Computed values

* low quartz (silicon dioxide), nearest-neighbor N_O–Al_Si pair, charge 0, spin 1, about C1 symmetry, nucleus: O with 1 Si at 1.58 Å and 1 Al at 1.70 Å, 2.78 Å from the atom with the most spin: r2SCAN on HSE06 geometries (remark: in a test radical the isotropic part was over 25% off the all-electron value) isotropic hyperfine parameter a for ¹⁷O -4.45 MHz, ¹⁷O axial hyperfine parameter b with A∥ = a + 2b -2.54 MHz
* monoclinic HfO2 (P21/c), interstitial O next to interstitial O, charge -1, spin 1/2, about C1 symmetry, nucleus: O with 1 O at 2.01 Å and 3 Hf at 2.08 to 2.25 Å, 2.01 Å from the atom with the most spin: hybrid DFT (HSE06) (remark: this charge is never the stable one) isotropic hyperfine parameter a for ¹⁷O -52.6 MHz, ¹⁷O axial hyperfine parameter b with A∥ = a + 2b -69.2 MHz, ¹⁷O quadrupolar coupling constant CQ -4.41 MHz, EFG asymmetry parameter η 0.35, net unpaired spin inside the atomic Voronoi polyhedron 0.409 electrons, s contribution to the site's PAW-sphere spin magnetisation 0.009 electrons
* sapphire (aluminium oxide), nearest-neighbor V_Al–C_Al pair, charge +2, spin 2, about C1 symmetry, nucleus: O with 4 Al at 1.87 to 2.00 Å, 4.9 Å from the atom with the most spin: hybrid DFT (HSE06) (remark: the ground state is unsure) isotropic hyperfine parameter a for ¹⁷O -7.36 MHz, ¹⁷O axial hyperfine parameter b with A∥ = a + 2b -6.33 MHz, ¹⁷O quadrupolar coupling constant CQ 3.24 MHz, EFG asymmetry parameter η 0.69, net unpaired spin inside the atomic Voronoi polyhedron 0.146 electrons, s contribution to the site's PAW-sphere spin magnetisation 0.005 electrons